First-principles data

Ga$_{9}$AgY$_{2}$ (space group P4/mmm, tetragonal) was studied in r²SCAN+rVV10+SOC, where its electronic DOS in a window of about ±0.4 eV centered on the Fermi energy equals 0.280 states/eV per atom.

A neutral vacancy on the W sublattice (V$_{\mathrm{W}}$) (next to 3 Nb and 5 W) in W$_{2}$Nb (space group P$\bar{3}$m1, trigonal) (36 atoms/cell) was studied in HSE06 hybrid DFT, where its electronic DOS in a window of about ±0.4 eV centered on the Fermi energy equals 0.489 states/eV per atom.

Within optB88-vdW, Ir1 Mo4 Ru1 Ta2 (space group Pmmm) is found to have an electronic DOS in a window of about ±0.4 eV centered on the Fermi energy of 1.043 states/eV per atom.

Bi$_{3}$La$_{8}$Te$_{4}$Se (space group R$\bar{3}$m, rhombohedral) was studied in HISS, where its electronic DOS in a window of about ±0.4 eV centered on the Fermi energy equals 0.412 states/eV per atom.